Task: estimate the r2SCAN+rVV10 result for CeLi2Cs2S4 [C2/m].
Answer: average Bader charge of Cs 0.79 e, average Bader charge of Li 0.87 e, average Bader charge of Ce 1.96 e and average Bader charge of S -1.32 e

Q: What does r2SCAN meta-GGA give for ZnIrTi6 [Pm-3]?
A: The Fermi-level DOS including spin-orbit effects is 0.75 per eV per atom and the E_coh with spin-orbit coupling is 4.83 eV per atom.

Task: estimate the r2SCAN meta-GGA result for Zn3Pt4ScLa2 [P-4m2].
Answer: mean atoms-in-molecules (AIM) basin volume for La 21.5 Å^3, mean atoms-in-molecules (AIM) basin volume for Sc 11.3 Å^3, mean atoms-in-molecules (AIM) basin volume for Pt 25.4 Å^3 and mean atoms-in-molecules (AIM) basin volume for Zn 14.3 Å^3

Q: What does r2SCAN+rVV10 give for C10H9NO2Se [P-1]?
A: The E_form is -0.17 eV per atom.

Q: What does r2SCAN shifted to the HSE06 gap give for Tc2Sc5O12 [C2/m]?
A: The refractive index extrapolated to infinite wavelength is 2.39, the optical dielectric constant is 5.73, the refractive index at 589 nm is 2.32, the double refraction at long wavelengths is 0.340, the birefringence (λ = 589 nm) is 0.388 and the threshold energy for direct absorption of 1 per micrometer is 1.87 eV.

Q: What does r2SCAN+rVV10 give for Ta2Tl4S11 [P-1]?
A: The mean atoms-in-molecules (AIM) basin volume for Tl is 29.2 Å^3, the mean atoms-in-molecules (AIM) basin volume for Ta is 11.9 Å^3 and the mean atoms-in-molecules (AIM) basin volume for S is 26.5 Å^3.

Q: What does r2SCAN+rVV10 give for Ba3LaLuS6 [R-3c]?
A: The hole effective mass in the ab plane is 2.4 mₑ and the c-axis hole effective mass is 3.4 mₑ.

Q: What does r2SCAN meta-GGA give for MgCa2O3 [P-3m1]?
A: The 11 component of the elastic stiffness tensor in Voigt notation is 230 GPa, the 12 component of the elastic stiffness tensor in Voigt notation is 82.1 GPa, the 13 component of the elastic stiffness tensor in Voigt notation is 67.5 GPa, the 33 component of the elastic stiffness tensor in Voigt notation is 263 GPa, the 44 component of the elastic stiffness tensor in Voigt notation is 89.1 GPa and the 14 component of the elastic stiffness tensor in Voigt notation is -10.9 GPa.

Q: What does r2SCAN+U+rVV10 give for ordered Hf0.5Ti0.5I3 [C2/m]?
A: The me* along c is 0.47 mₑ, the electron effective mass me* along the b direction is 10 mₑ and the electron effective mass along a is 13 mₑ.

Q: What does r2SCAN+rVV10 give for La6RuSb2 [P-62m]?
A: The (ρλ)_max (worst transport axis) is 44.4 ×10⁻¹⁶ Ω m² and the transport spin polarization is 5 %.

Task: estimate the r2SCAN meta-GGA result for Ti6O13H2 [C2/m].
Answer: Pugh's ductility index (B/G) 2.36, longitudinal speed of sound 6.73 km s⁻¹, vt 3.50 km s⁻¹, average acoustic velocity 3.92 km s⁻¹, Debye temperature 508 K and κph,min 1.4 W/m·K

Task: estimate the r2SCAN meta-GGA result for In4PdLa5 [P4/mmm].
Answer: unscreened Drude plasma energy 3.41 eV, unscreened plasma energy (minimum over polarisation directions) 2.79 eV, energy of the lowest-lying plasmon 11.27 eV, plasmonic quality factor −ε1/ε2 at 633 nm 0.14, solar absorptivity of the opaque material 41 % and visible light transmission (VLT) through a 10 nm film 23 %

Q: What does r2SCAN shifted to the HSE06 gap with spin–orbit coupling give for BiCdSe2Br [Pnma]?
A: The refractive index extrapolated to infinite wavelength is 3.12, the optical dielectric constant is 9.74, the refractive index at 589 nm is 4.22, the double refraction at long wavelengths is 0.344, the birefringence (λ = 589 nm) is 1.252 and the threshold energy for direct absorption of 1 per micrometer is 1.86 eV.

Task: estimate the r2SCAN meta-GGA result for Cd3AuMg2Sc2 [P-4m2].
Answer: (ρλ)_max (worst transport axis) 20.6 ×10⁻¹⁶ Ω m²

Task: estimate the r2SCAN with spin–orbit coupling result for MoZnO4 [C2/m].
Answer: spin-orbit-induced spin splitting in the valence band 0.00 meV, spin-splitting coefficient αVB 0.00 eV Å, spin-splitting energy ΔE (CB) 0.00 meV and CB spin-splitting coefficient α 0.00 eV Å

Q: What does r2SCAN meta-GGA give for Cu3Ni [P2/m] (remark: elastically unstable)?
A: The mass per unit volume is 9.26 g/cm³.

Q: What does r2SCAN+U give for CrAgCaCl6 [P-31c]?
A: The m(Cr) is 2.77 Bohr magnetons.

Q: What does r2SCAN meta-GGA give for Mo2SmTlO8 [P4/nnc]?
A: The bulk modulus is 56 GPa.

Task: estimate the r2SCAN+rVV10 result for UScRb2Se4 [P2/m].
Answer: magnitude of ms(U) with SOC 2.41 Bohr magnetons and total spin moment (SOC included) 2.88 μB per formula unit

Task: estimate the r2SCAN meta-GGA result for ordered TiIn0.2Ga0.8 [P4/mmm].
Answer: unscreened Drude plasma energy 4.35 eV, unscreened plasma energy (minimum over polarisation directions) 2.42 eV, energy of the lowest-lying plasmon 15.07 eV, solar absorptivity of the opaque material 47 %, visible light transmission (VLT) through a 10 nm film 26 % and width of the hyperbolic region 0.00 eV

Task: estimate the r2SCAN+U result for CrMnBi2O6 [P1].
Answer: absolute value of the nuclear quadrupole coupling constant of chromium 4.05 MHz and highest zero-field quadrupole resonance frequency of the Cr nuclei 2.14 MHz

Q: What does r2SCAN meta-GGA give for CuHgF3 [P-1]?
A: The E_hull is 51 meV atom⁻¹, the crystal binding energy relative to isolated atoms is 2.99 eV per atom, the mass per unit volume is 6.75 g/cm³ and the E_form (SOC) is -1.585 eV per atom.

Task: estimate the r2SCAN+U result for PuScNa2O6 [R-3].
Answer: magnitude of ms(Pu) with SOC 1.12 Bohr magnetons

Task: estimate the r2SCAN meta-GGA result for Ga2Zn4Ca3 [C2/m].
Answer: unscreened Drude plasma energy 4.48 eV, unscreened plasma energy (minimum over polarisation directions) 3.66 eV, energy of the lowest-lying plasmon 12.35 eV, plasmonic quality factor −ε1/ε2 at 633 nm 0.90, solar absorptivity of the opaque material 32 % and visible light transmission (VLT) through a 10 nm film 36 %

Task: estimate the r2SCAN meta-GGA result for Cu4Pt3 [R-3].
Answer: mean atoms-in-molecules (AIM) basin volume for Pt 17.1 Å^3 and mean atoms-in-molecules (AIM) basin volume for Cu 10.2 Å^3

Q: What does r2SCAN meta-GGA give for Ta2Zn4O9 [Pbcn]?
A: The valence-band separation Ev1 − Ev2 is 0.02 eV.

Q: What does r2SCAN meta-GGA give for RbMnO4 [Pnma]?
A: The mean atoms-in-molecules (AIM) basin volume for Rb is 24.9 Å^3, the mean atoms-in-molecules (AIM) basin volume for Mn is 7.1 Å^3 and the mean atoms-in-molecules (AIM) basin volume for O is 17.6 Å^3.

Task: estimate the r2SCAN+rVV10 result for SnK2Br6 [P2_1/c].
Answer: 46 component of the elastic stiffness tensor in Voigt notation 1.6 GPa

Task: estimate the r2SCAN meta-GGA result for Au5Ag6Sb [C2/m].
Answer: interband imaginary permittivity ε″ at 0.5 eV 120, interband imaginary permittivity ε″ at 0.75 eV 74, interband imaginary permittivity ε″ at 1 eV 45, interband imaginary permittivity ε″ at 1.25 eV 28, interband imaginary permittivity ε″ at 1.5 eV 19 and interband imaginary permittivity ε″ at 2 eV 9.9

Q: What does r2SCAN+U shifted to the HSE06 gap give for CoMgY2O6 [R-3]?
A: The refractive index extrapolated to infinite wavelength is 2.28, the optical dielectric constant is 5.21, the refractive index at 589 nm is 2.43, the double refraction at long wavelengths is 0.029, the birefringence (λ = 589 nm) is 0.008 and the threshold energy for direct absorption of 1 per micrometer is 2.79 eV.

Task: estimate the r2SCAN meta-GGA result for ScZr4Zn5 [P4/mmm].
Answer: plasma frequency ωp 2.38 eV, vF,rms 2.69 ×10⁵ m/s, λ × ρ0 27.2 ×10⁻¹⁶ Ω m², lowest Drude plasma frequency 2.04 eV, highest plasma frequency ωp in any direction 2.53 eV and electrical resistivity times electron mean free path (ρ·λ) for transport along the best axis 24.6 ×10⁻¹⁶ Ω m²

Task: estimate the r2SCAN meta-GGA result for Rh3NiSc4 [P4/mmm].
Answer: 11 component of the elastic stiffness tensor in Voigt notation 224 GPa, 12 component of the elastic stiffness tensor in Voigt notation 88.1 GPa, 13 component of the elastic stiffness tensor in Voigt notation 115 GPa, 33 component of the elastic stiffness tensor in Voigt notation 183 GPa, 44 component of the elastic stiffness tensor in Voigt notation 56.3 GPa and 66 component of the elastic stiffness tensor in Voigt notation 54.5 GPa